Compound; Case; Method; Remark; Spin-up minus spin-down s-electron count in the atomic PAW sphere [electrons]; α minus β p-electron population in the atom's PAW sphere [electrons]; d-projected spin population within the atomic PAW sphere [electrons]
low-density amorphous structure of InGaZnO4 at 5.24 grams per cubic centimetre; "Ga atom (neighbours O at 1.82, 1.84 and 1.87 Å; nearest metal Zn at 2.89 Å; 1.75 Å from the defect) with the most spin in its sphere at an O vacancy holding one H (charge 0; as H on metal; the missing O was bonded to 1 Ga and 2 Zn; nearest metals Ga at 1.7 Å, Zn at 1.8 Å, Zn at 1.8 Å, In at 3.1 Å and Zn at 3.5 Å)"; LAK on r²SCAN geometries; "a learned potential made the glass; it may ionize in a larger cell; this form is never the stable one in HSE06"; 0.059; 0.078; 0.010